formula  space group  case  theory  remark  computed energy gap [eV]  lab value
Y4Al3GaO12  P-1, No. 2  -  mBEEF  -  6.41  -
LuMn2Sn2  I4/mmm, No. 139  -  MS-PBEl  not the ground state  0.00  -
HfTi2Zn2Al2  C2/m, No. 12  -  HSE12s  -  0.00  -
CdHg2Zn2Te5  R3m, No. 160  -  HSE06 hybrid DFT  -  0.86  -
Hf2MgSi2  Immm, No. 71  -  SCAN+rVV10  -  0.00  -
Hf2WNi4Ge4  Immm, No. 71  -  SOGGA11  -  0.00  -
La4PdAg3  Pmm2, No. 25  -  HSE06 hybrid DFT  -  0.00  -
Fe2Te  Cmcm, No. 63  -  HSE06 hybrid DFT  -  0.00  -
LaAg3Sb2  P-3m1, No. 164  -  SCAN  doubtful: the gap is so narrow that the bands may be crossed or inverted  0.02  -
Cd8SSe7  P3m1  -  WC  -  0.46  -
BaSiF  R-3m, No. 166  -  HSE06 hybrid DFT  -  0.38  -
GdPd3B  Pm-3m, No. 221  -  HISS  -  0.00  -
GaNbO4 (gallium orthoniobate)  C2/m, No. 12  (001) biaxial strain, ε = +4.5%  mBEEF  -  3.82  -
C4H4N8  P21/c, No. 14  at a pressure of 0.5 GPa  HSE06+D3  -  3.53  -
CdIn2GeP4  I-42m, No. 121  at the lattice parameters of CdIn2GeAs4  r2SCAN meta-GGA  -  0.45  -
Ga2SnGeO7  Cm, No. 8  -  HSE06 hybrid DFT  -  3.86  -
Al2Te3  I41md  -  GW (G₀W₀@r2SCAN)  -  2.94  Al2Te3 (phase not stated): band gap 2.5 eV
TiNBr (titanium nitride bromide)  R-3m, No. 166  -  evGW0@r2SCAN  -  1.86  -
scheelite-type potassium tetraoxotechnetate(VII)  -  (001) biaxial strain, ε = +0.8%  rSCAN  -  3.72  -
Mn8Ge  I4/mmm, No. 139  (001) biaxial strain, ε = -1.6%  HSE06 hybrid DFT  -  0.00  -
As2O3 (arsenious oxide)  R3m, No. 160  [1-100] axis strained by -3%, remaining dimensions unchanged  HSE06+D3  -  4.66  unstrained As2O3 (phase not stated): band gap 4.0 eV
MnSb (manganese monoantimonide)  Cmcm, No. 63  -  HSEsol  -  0.00  -
ScP (scandium monophosphide)  P63/mmc, No. 194  NiAs-type starting geometry  HSE06 hybrid DFT  -  0.00  ScP (Fm-3m): band gap 1.1 eV (p to d gap)
C10H10O4S2  P-1, No. 2  -  HSE06+D3  -  3.92  -